formula & functional & remark & standard deviation over sites beside voids of the energy as two hydroxyls less that as the whole molecule [eV] \\
\hline
one added water molecule (whole or as two hydroxyls) in amorphous In-Ga oxide (In:Ga = 1:1) & HSE06 (relaxed in HSE06) & a learned potential made the glass; not checked against measurements, and a related check on crystals missed & 0.21 \\
one added water molecule (whole or as two hydroxyls) in amorphous In-Zn oxide (In:Zn = 1:3) & HISS & a learned potential made the glass; not checked against measurements, and a related check on crystals missed; the sites that gave a value needn't be typical & 0.26 \\
one absorbed water molecule (undissociated or split into a hydroxyl pair) in an amorphous oxide with cation ratio In:Ga:Zn = 5:1:3 & DD-PBE0 & a learned potential made the glass; not checked against measurements, and a related check on crystals missed & 0.48 \\
one added water molecule (whole or as two hydroxyls) in amorphous Ga-Zn oxide (Ga:Zn = 1:5) & HISS & a learned potential made the glass; not checked against measurements, and a related check on crystals missed & 0.55 \\
one added water molecule (whole or as two hydroxyls) in amorphous In2O3 & DFT-HSE06 & a learned potential made the glass; not checked against measurements, and a related check on crystals missed & 0.30 \\
one absorbed water molecule (undissociated or split into a hydroxyl pair) in an amorphous oxide with cation ratio In:Ga:Zn = 4:1:1 & DFT-r2SCAN & a learned potential made the glass; not checked against measurements, and a related check on crystals missed & 0.30 \\
one absorbed water molecule (undissociated or split into a hydroxyl pair) in an amorphous oxide with cation ratio In:Ga:Zn = 4:2:3 & DFT-HSE06 & a learned potential made the glass; not checked against measurements, and a related check on crystals missed & 0.28 \\
one added water molecule (whole or as two hydroxyls) in amorphous In-Ga-Zn oxide (In:Ga:Zn = 1:2:1) & DFT-HSE06 & a learned potential made the glass; not checked against measurements, and a related check on crystals missed & 0.24 \\